We ran r²SCAN+rVV10 on Na3PO3Se [R3c] and found that its E_form is -2.05 eV/atom.
When the calcium yttrium arsenide Ca3Y5As4 [P-3m1] (spin-unpolarized) is calculated with r2SCAN meta-GGA, the E_form is -1.16 eV/atom.
When Ba2B3S6Cl [R32] is calculated with HSE06 hybrid DFT, the E_form is -1.29 eV/atom.
We ran r²SCAN+rVV10 on AgCdTeI [R3m] and found that its E_form is -0.38 eV/atom.
We ran r2SCAN meta-GGA on the barium calcium copper silicide BaCaCu2Si2 [P-3m1] and found that its E_form is -0.36 eV/atom.
When the calcium indium phosphide Ca3In2P4 [Pnnm] is calculated with r²SCAN+rVV10, the E_form is -1.02 eV/atom.
When the tungsten technetium aluminum silicide W2TcAlSi5 [Fmm2] is calculated with r2SCAN meta-GGA, the E_form is -0.40 eV/atom.
We ran r2SCAN meta-GGA on ThAg2Cd [Fm-3m] and found that its E_form is -0.15 eV/atom.
When the iron gallium sulfide Fe2Ga2S5 [P-3m1] is calculated with r²SCAN+rVV10, the E_form is -0.65 eV/atom.
When the lithium strontium rhenium oxide LiSr2ReO6 [I4/m] is calculated with r2SCAN meta-GGA, the E_form is -2.58 eV/atom.
When the cesium palladium bismuth sulfide CsPd5BiS2 [P4/mmm] is calculated with r2SCAN meta-GGA, the E_form is -0.52 eV/atom.
When Hg3PCl3 [P-3m1] is calculated with r²SCAN+rVV10, the E_form is -0.62 eV/atom.